With r²SCAN, we obtain for Y2Ag4Ga3Si (Amm2, no. 38) a ρ of 7.312 g/cm³, an average nearest-neighbor distance ⟨d_NN⟩ of 2.615 Å, a length of lattice vector a of 5.983 Å, a b lattice parameter of 5.960 Å, a c of 10.78 Å and a mean interatomic distance between silicon and its 5 nearest neighbouring atoms of 2.528 Å.
Calculations on ZrTaSi2 (Pmc21, no. 26) with PET-OMat-S (machine-learned potential) yield a compression modulus of 167 GPa.
Calculations on ordered Mg0.25Hg0.75O (I4/mmm, no. 139) with LAK yield a DOS within ~0.2 eV of E_F of 0.077 states/eV per atom.
With BLYP, we obtain for MgAg2SiSSe3 (Cm, no. 8) a calculated energy gap of 0.62 eV.
With GGA-PBEsol, we obtain for CaPd2Sn (R-3m, no. 166) (under uniaxial strain of +1.5% in the [1-100] direction) a cell volume per atom of 20.5 Å³ per atom.
With LDA, we obtain for CsHO (Cmc21, no. 36) a minimum optical phonon frequency ω_min at the Γ point (imaginary modes negative) of 76.68 cm⁻¹.
With SOGGA, we obtain for CsInTe2 (C2, no. 5) an electron effective mass of 0.91 m_0.
Calculations on Sc2CuAgSn2S6 (Cm, no. 8) (under uniaxial strain of -1% in the [100] direction) with r²SCAN (remark: without LO-TO splitting) yield a highest-frequency Γ mode without LO–TO splitting of 354 cm⁻¹.
Calculations on B5N4P (Imm2, no. 44) with PET-OMat-S (machine-learned potential) yield a cell volume per atom of 7.0 Å³ per atom.
With GGA-PBEsol, we obtain for Mg3Cu2In (P4/mmm, no. 123) (at the lattice parameters of Mg3Au2In) a calculated energy gap of 0.00 eV.
With HSE, we obtain for Mg5SSeTe3 (R3m) a cell volume per atom of 29.8 Å³ per atom.
With r²SCAN, we obtain for AuAgSn (P4/nmm, no. 129) a cell volume per atom of 20.3 Å³ per atom.
Calculations on Fr2K3I2Br3 (C2/m, no. 12) with HSE yield a calculated direct band gap of 4.704 eV and a reciprocal of the direction-averaged inverse hole effective mass of 1.675 m_0.
Calculations on GaBr2I (P63/mmc, no. 194) (-1.5% (11-20) biaxial strain) with HISS yield a calculated direct band gap of 2.362 eV.
As measured, unstrained Pd (Fm-3m) has a resistivity of 10.8 μΩ cm (293 K). With GGA-PBEsol, we obtain for Pd (Fm-3m) (-0.75% biaxial strain in the (111) plane) an intrinsic resistivity at 300 K of 7.7 μΩ cm.
With optB88-vdW, we obtain for La2CuSi (Fm-3m, no. 225) (remark: without LO-TO splitting) a highest-frequency Γ mode without LO–TO splitting of 200 cm⁻¹.
Calculations on MgTiNiCu (F-43m, no. 216) with r²SCAN yield a ρ of 5.830 g/cm³, an average nearest-neighbor distance ⟨d_NN⟩ of 2.620 Å, a length of lattice vector a of 6.051 Å and a mean Ti-site bond distance (CN = 8) of 2.620 Å.
Calculations on Sc2BiSbO8 (Immm, no. 71) with LDA yield a formation energy of -2.53 eV atom⁻¹.
Calculations on TiAg3 (P63/mmc, no. 194) (+1% (0001) biaxial strain) with optB88-vdW yield a total magnetic moment per atom of 0.27 μ_B/atom.
Calculations on Zr3Rh2In3 (P-62m) with TM yield a formation energy of -0.64 eV atom⁻¹.
With r²SCAN, we obtain for Sb4Se4BrCl3 (P3m1) (remark: doubtful: it includes the strain energy of another functional's geometry) a formation energy of -0.56 eV atom⁻¹.
In the lab, RbI (Fm-3m) shows an exciton binding energy of 0.5 eV (from Wannier series, n=1 and 2 lines, optical exciton series) and a refractive index of 1.615 (at 2000 nm). Calculations on RbI (P63/mmc, no. 194) with HSE06+BSE yield a binding energy of the lowest zero-momentum exciton of 0.661 eV, an excitation energy of the lowest-lying bright excitonic state of 4.194 eV and a refractive index n at 589 nm with electron-hole interaction of 1.881.
Calculations on Cs3H2F (P-3m1) with PBE0 yield a calculated energy gap of 4.53 eV.
As measured, BaMgF4 (Cmc21) has a refractive index of 1.458 (at 1060 nm, middle principal value). Calculations on BaMgF4 (Cmc21, no. 36) with GGA-PBEsol yield a minimum optical phonon frequency ω_min at the Γ point (imaginary modes negative) of 49.20 cm⁻¹, a direction-averaged optical dielectric constant of 2.343 and a long-wavelength index of refraction (isotropic average) of 1.531.